[hybrid DFT (HSE06)] CaH4As2O8 in P-1: theoretical E_g = 6.13 eV
[hybrid DFT (HSE06)] CuIn5Se4S4 in P-42m: net spin moment = 0.00 μB/atom